HSE06 ΔSCF on r2SCAN geometries predicts that an In atom (neighbours O at 2.00, 2.04, 2.06 and 2.32 Å; nearest metal Zn at 2.96 Å; 2.68 Å from the defect) at an O vacancy (charge +2; the missing O was bonded to 2 In and 1 Zn; nearest metals In at 2.5 Å, Zn at 2.6 Å, In at 2.7 Å, Ga at 3.3 Å and Ga at 3.6 Å) in amorphous InGaZnO4 of low density (4.75 g/cm³) (remark: not checked against measurements; a learned potential made the glass; the structure isn't a minimum in HSE06; includes a lasting rearrangement of the glass; without the cell's charged background, about 0.2 eV higher per unit of positive charge) has a core-level In 3d binding-energy shift (relative to its element's mean in the defect-free film) of 0.91 eV.